{"compound": "monoclinic ZrO2", "space_group": "P21/c", "system": "N on O's site next to Nb on Zr's site, charge +1, spin 1/2, on the O site with 3 Zr at a mean 2.09 Å, about C1 symmetry", "method": "PBEsol on HSE06 geometries", "remark": "this charge is never the stable one", "integrated spin density summed over all N sites [electrons]": 0.74, "integrated spin density summed over all Nb sites [electrons]": -0.02, "integrated spin density summed over all O sites [electrons]": 0.28, "integrated spin density summed over all Zr sites [electrons]": 0.00}
{"compound": "NbN", "space_group": "P-6m2", "system": "Mn diffusing by the vacancy mechanism, occupying the Nb lattice site, associated with a missing Nb atom", "method": "optB86b-vdW on r²SCAN geometries", "remark": "the same calculation in r2SCAN missed its lab check", "diffusion activation energy at constant vacancy concentration [eV]": 2.51}
{"compound": "low-cristobalite SiO2 (101) facet carrying trimethylsilyloxy groups at 2.4/nm² and OH at 2.4/nm²", "system": "F atom (bonded to Si of the surface) of reacted SF4 (split into CH3F3S (with CH3 from the slab, with no bond to the surface) and F (on Si)), areal coverage of 0.61 per square nanometer", "method": "HSE06 ΔSCF on r²SCAN+rVV10 geometries", "remark": "not checked against measurements; one of several forms of this termination; other products may be lower", "F 1s chemical shift referenced to gas-phase SF4, mean of 4 F bonded to S [eV]": -2.92}
{"compound": "ML HfSe2/ML Ga2Se3 vdW heterostructure (Ga2Se3 in the polar α-In2Se3 phase)", "system": "1×1 overlayer on a 1×1 polar substrate strained to fit, tetrahedral side up, substrate P↑ (toward HfSe2)", "method": "HSE06-D3(BJ) on r²SCAN+rVV10 geometries", "remark": "not checked against measurements", "electric potential of the vacuum above relative to the vacuum below [V]": 1.328}
{"compound": "non-crystalline Nb2O5", "system": "reaction Nb-O + HF → Nb-F + H-O of one molecule with one Nb-O bond, a single 1.88 Å bond, picked for its low product energy, between the attacked Nb (bound to 5 O) and the leaving O (bound to 2 Nb, bond angle 99°)", "method": "PBE0-D3(BJ) on r²SCAN+rVV10 geometries", "remark": "a learned potential made the glass", "theoretical band gap Eg at Γ of the pristine host (no molecule present) [eV]": 4.87}
{"compound": "Cu2O", "space_group": "Pn-3m", "system": "N–N complex (N_O–N_O), ground-state structure at each charge state q", "method": "r2SCAN meta-GGA", "remark": "the spin is unsure; not checked against measurements", "trace of the relaxation volume tensor for q = +1, EF at the VBM [Å³]": -2.5, "relaxation volume for q = +1, EF at the CBM [Å³]": 0.4}
{"compound": "bare non-crystalline Al2O3", "system": "one impact of a neutral 35 eV Ar atom, incidence along the surface normal, lateral distance 0.79 Å to the O atom 0.6 Å below the top and 0.88 Å to the Al atom 1.2 Å below the top, slab temperature 0 K", "method": "r²SCAN molecular dynamics", "remark": "one trajectory, not a mean; a learned potential made the glass", "kinetic energy of the retained atoms at the end of the 256 fs run [eV]": 9.32, "potential energy change at the end of the simulation (256 fs) [eV]": 11.31, "heat carried away to the surrounding material via damping during the entire 256 fs simulation [eV]": 12.89}
{"compound": "bare (10-10) face of beta-Si3N4", "system": "surface Si atom (bonded to 3 N; 0.2 Å below the adsorbate-free surface's top heavy atom; Si-N 1.64 to 1.68 Å) beside reacted SiCl4 (split into Cl2Si (on N) and 2 × Cl (on Si)), areal coverage of 0.76 per square nanometer", "method": "PBEsol ΔSCF on r²SCAN+rVV10 geometries", "remark": "its lab check passed, but had no case like this; other products may be lower", "Si 2p3/2 binding energy (referenced to the vacuum level of the adsorbate-free surface, calibrated to one measured line) [eV]": 107.91, "Si 2p3/2 core-level shift with respect to the substrate line [eV]": 0.64}
{"compound": "Re diffusion along the Σ3(111)[1-10] symmetric tilt GB in bcc Mo", "method": "RPBE", "remark": "the same calculation in r2SCAN missed its lab check", "segregation energy referenced to the solute's lowest-energy site in bulk Mo (negative values favor segregation) [eV]": -0.46}
{"compound": "beta-Ga2O3", "system": "C–Ga complex (C_O–Ga_i), charge +3, at a 3-fold site of O, C1 symmetry, local vibrational mode: the only one found about its light atoms", "method": "HSE06 at r²SCAN's lattice", "remark": "its lab check passed, but had no case like this", "vibrational frequency in the harmonic approximation [1/cm]": 897}
{"compound": "amorphous GeSe", "system": "reaction Ge-Se + H2 → Ge-H + H-Se of one molecule with one Ge-Se bond, at one 2.53 Å bond picked for a low transition state, with the attacked Ge bonded to 2 Se and 1 Ge, and the leaving Se to 2 Ge at an angle of 99° to the bond", "method": "r²SCAN on r²SCAN+rVV10 geometries", "remark": "not checked against measurements; a learned potential made the glass", "pre-reactive complex energy relative to the separated reactants (free molecule and empty glass) [eV]": 0.11}
{"compound": "isolated Ta adatom at a close-packed step edge of V(110)", "method": "transition-state theory on RPBE with PBEsol's prefactor", "remark": "the same calculation in r2SCAN+rVV10 missed its lab check on barriers; the adatom is metastable, as it's lower once it enters or rearranges the surface", "rate constant k(25 °C) per path for descent of the step by hopping [s⁻¹]": 1.2e-15, "rate constant k(100 °C) per path for descent of the step by hopping [s⁻¹]": 3.4e-10, "rate constant k(250 °C) per path for descent of the step by hopping [s⁻¹]": 0.00055, "rate constant k(400 °C) per path for descent of the step by hopping [s⁻¹]": 1.5}
{"compound": "bare Ni(111)", "system": "C atom (in C2H5S; bonded to 2 H, C and S) of reacted EtSH (split into C2H5S (on Ni) and H (on Ni)), coverage 1.20 per nm²", "method": "RPBE ΔSCF on r²SCAN+rVV10 geometries", "remark": "its lab check passed, but had no case like this; other products may be lower", "BE(C 1s) relative to the Fermi edge with single-line experimental calibration [eV]": 284.86}
{"compound": "reconstructed hydroxylated tetragonal SrTiO3(001) with SrO termination, μ2-OH bridging two Sr plus lattice OH, after substitution of 6.6 OH/nm² by Cl", "system": "reaction OH(surface) + 1/2 Cl2(g) → Cl(surface) + 1/2 O2(g) + 1/2 H2(g), A = 1.21 nm² per surface cell", "method": "rev-vdW-DF2//r²SCAN+rVV10", "remark": "not checked against measurements; a rebuilt layer, which a real surface needn't reach", "average reaction energy from zero to this coverage [eV]": 0.91}
{"compound": "tin at the Σ9 (114)[1-10] symmetric tilt grain boundary in fcc rhodium", "system": "lowest-energy site, one solute atom per 1.23 nm²", "method": "r2SCAN meta-GGA", "distance from the Sn solute to the nearest Rh atom [angstrom]": 2.69, "Bader charge on the Sn solute atom [e]": 0.85, "site volume of the Sn solute from Voronoi tessellation [Å³]": 15.9}
{"compound": "Ni-containing (21-31) twin boundary (TB) in HCP Ru", "system": "substitutional solute on the Ru site, 1.07 atoms nm⁻²", "method": "PBEsol + Landauer transport", "remark": "the same calculation in r2SCAN missed its lab check on pure metals' clean boundaries; may not be converged", "ΔRA relative to the clean boundary [fΩ m²]": 0.022, "specific resistance [fΩ m²]": 0.789, "R̄ [%]": 54.4, "G/A (Landauer) [×10¹⁵ S/m²]": 0.6893}
{"compound": "the reaction CF4* → CF3* + F* on Ir(100)", "method": "rev-vdW-DF2", "remark": "not checked against measurements", "ΔEr (each adsorbed species calculated separately) [eV]": -0.42}
{"compound": "HfB2", "space_group": "P6/mmm", "system": "Li diffusing by the vacancy mechanism, substitutional on the Hf site, paired with a Hf vacancy, chemical potentials limited by the elemental phases or spontaneous vacancy formation, competing compounds neglected", "method": "RPBE on r²SCAN geometries", "remark": "the same calculation in r2SCAN missed its lab check; may not be converged with the cell's size; diffusion in real samples may be far faster", "Q with thermal equilibrium vacancies (Hf-rich limit) [eV]": 9.55, "Q with thermal equilibrium vacancies (B-rich limit) [eV]": 6.61}
{"compound": "Al on Sn's site in free-standing monolayer SnSe (puckered)", "method": "HSE06 hybrid DFT", "remark": "a lower bound, as the guest's own compounds aren't counted; not checked against measurements", "formation energy at q = 0 under tin-rich conditions with face-centered cubic aluminum as the Al source [eV]": -0.15, "formation energy at q = 0 under selenium-rich conditions with face-centered cubic aluminum as the Al source [eV]": -0.94}
{"compound": "gaseous Ru(PhEt)(chd)", "system": "name: (1,3-cyclohexadiene)(ethylbenzene)ruthenium", "method": "G0W0@ωB97X-D3(BJ)//ωB97X-D3(BJ)", "remark": "not checked against measurements", "BE of occupied level 13 (levels counted from the highest, degeneracies grouped) [eV]": 13.4, "BE of occupied level 14 (levels counted from the highest, degeneracies grouped) [eV]": 13.8, "BE of occupied level 15 (levels counted from the highest, degeneracies grouped) [eV]": 14.6, "BE of occupied level 16 (levels counted from the highest, degeneracies grouped) [eV]": 14.8, "BE of occupied level 17 (levels counted from the highest, degeneracies grouped) [eV]": 15.1, "BE of occupied level 18 (levels counted from the highest, degeneracies grouped) [eV]": 15.8}
{"compound": "monoclinic HfO2", "space_group": "P21/c", "system": "W–vacancy complex (W_Hf–v_Hf), spin magnetic moments of 2 and 1 μB in charge states +2 and +1, respectively", "method": "HISS", "remark": "the same atoms are lower as another defect; the pair isn't bound at some charges; such barriers missed their lab check, and real ones can be far lower", "Marcus barrier for electron capture in charge state +2 [eV]": 1.76}
{"compound": "low-density amorphous InGaZnO4 (4.75 g/cm³)", "system": "O atom (bonded to 1 In, 2 Ga and 1 Zn; 2.88 Å from the defect) at an O vacancy with one H 4.1 Å away (charge +1; as H on metal; the missing O was bonded to 2 Ga and 1 Zn; the metals nearest to the vacant site are Zn at 2.0 Å, Ga at 2.5 Å, Ga at 3.3 Å, In at 3.6 Å and In at 3.7 Å)", "method": "LAK on r²SCAN geometries", "remark": "such values missed their lab check; a learned potential made the glass; includes a lasting rearrangement of the glass", "¹⁷O quadrupolar coupling constant C_Q [MHz]": 1.09}
{"compound": "amorphous In-Ga-Zn-O (In:Ga:Zn = 4:1:1)", "system": "O atom (bonded to 2 In and 1 Zn at 1.93 to 2.12 Å), defect-free quenched configuration #7", "method": "LAK on r²SCAN geometries", "remark": "such values missed their lab check; a learned potential made the glass", "¹⁷O quadrupolar coupling constant C_Q [MHz]": 3.42}
{"compound": "diamond-cubic Ge", "space_group": "Fd-3m", "system": "Pd on Ge's site, in its lowest form at each charge", "method": "HSE06 hybrid DFT", "remark": "the spin is unsure", "trace of the relaxation volume tensor for q = -1, EF at the VBM [Å³]": -0.7, "relaxation volume for q = -1, EF at the CBM [Å³]": -8.8, "(dE_f/dε_∥)_min over orientations, (001) biaxial strain, tension positive, q = -1, EF = E_VBM [meV/%]": -102, "max. slope of formation energy vs. (001) biaxial tensile strain across orientational variants of the defect, q = -1, EF = VBM [meV/%]": 57, "rate of change of the formation energy with uniaxial-stress tensile strain along [110], q = -1, Fermi energy at the valence band edge, lowest value over orientations [meV/%]": -98, "max. dE_f/dε over orientations (uniaxial stress ∥ [110], tensile ε > 0, q = -1, EF = E_VBM) [meV/%]": 28}